Calculated properties

VHf2NbC4 in Pmmm (-2% biaxial strain in the (001) plane) was studied in DFT-r2SCAN, where its mean density of states in a window of roughly ±0.2 eV centred on EF equals 0.342 states/eV per atom and its ⟨σ∥⟩ (tension positive) equals -13.06 GPa.

alpha-WSi2 (-2% [100] uniaxial strain) was studied in DFT-PBEsol, where its mean density of states in a window of roughly ±0.2 eV centred on EF equals 0.097 states/eV per atom, its strain-induced change in total energy equals 6.919 meV per atom and its σ (uniaxial, tension positive) equals -8.325 GPa.

Within r2SCAN+rVV10, ZrCl3 in P63/mcm (remark: doubtful: the average over energy may be far from the value at the Fermi level itself, and can even change the other way) is found to have a mean density of states in a window of roughly ±0.2 eV centred on EF of 0.290 states/eV per atom.

Within RPBE, Hf3Zr4Sn in Pmm2 (uniaxial strain ∥ [001]: +4.5%, transverse dimensions constant) is found to have a mean density of states in a window of roughly ±0.2 eV centred on EF of 1.003 states/eV per atom.